Computed values

| Compound | Space group | Method | Remark | Theoretical band gap [eV] | lab value |
|---|---|---|---|---|---|
| Cs2 F6 Rb1 Y1 | P21/c | DFT-HSE06 | - | 8.54 | - |
| Tl3VO4 | I-43m | HSE06 with spin-orbit coupling | - | 2.68 | - |
| Ho2S3 | R-3 | DFT-HSE06 | 4f levels left out | 3.17 | Ho2S3 (monoclinic, P21/m): band gap 2.58 eV |
| Be1 H5 Li3 | Fm-3m | DFT-r2SCAN | - | 4.46 | - |